We ran r²SCAN on an O atom (bonded to 1 Ga and 2 Zn; to 1 In, 1 Ga and 2 Zn without the defect; 3.55 Å from the defect) at interstitial H (charge -1; as a hydroxyl; nearest metals Zn at 2.4 Å, Ga at 2.6 Å, Ga at 2.7 Å, Zn at 3.0 Å and Ga at 3.0 Å) in amorphous indium gallium zinc oxide with an atomic ratio of In:Ga:Zn = 1:1:2 (remark: such values missed their lab check; a learned potential made the glass; metals trap two of the electrons, and in HSE06 such forms are almost never as stable as charge +1) and found that its C_Q(¹⁷O) is 3.58 MHz and its quadrupolar asymmetry parameter η$_Q$ is 0.89.

When an O atom (bonded to 2 In and 2 Zn at 2.11 to 2.19 Å) in amorphous indium zinc oxide with an atomic In:Zn ratio of 1:2 (defect-free quenched configuration #2) is calculated with r2SCAN with semicore states (remark: such values missed their lab check; a learned potential made the glass), the C_Q(¹⁷O) is -3.54 MHz.

We ran r²SCAN on an O atom (bonded to 2 In and 2 Ga; 2.69 Å from the defect) at an O vacancy (charge 0; the missing O was bonded to 1 In and 3 Ga; nearest metals Ga at 1.3 Å, In at 2.2 Å, Ga at 2.4 Å, Ga at 3.0 Å and In at 3.5 Å) in amorphous indium gallium oxide with an atomic In:Ga ratio of 1:5 (remark: such values missed their lab check; a learned potential made the glass) and found that its C_Q(¹⁷O) is -3.58 MHz and its quadrupolar asymmetry parameter η$_Q$ is 0.49.

When an O atom (bonded to 1 In, 1 Ga and 1 Zn at 1.90 to 2.07 Å) in amorphous indium gallium zinc oxide with an atomic ratio of In:Ga:Zn = 2:1:1 (defect-free quenched configuration #4) is calculated with r2SCAN with semicore states (remark: such values missed their lab check; a learned potential made the glass), the C_Q(¹⁷O) is 5.97 MHz.